{"compound": "tantalum niobium nitride (Ta₅NbN₃)", "space_group": "#8", "system": "under biaxial strain of -1% in the (001) plane", "method": "DFT (LDA)", "DOS within ~0.2 eV of E_F [states/eV per atom]": 0.347, "E(ε) − E(0) [meV per atom]": 4.195, "half-trace of the in-plane stress tensor (compression negative) [GPa]": -5.447}
{"compound": "GeSb₂Te₄", "system": "atomically thin sheet", "method": "DFT (r2SCAN)", "ionization potential [eV]": 5.0}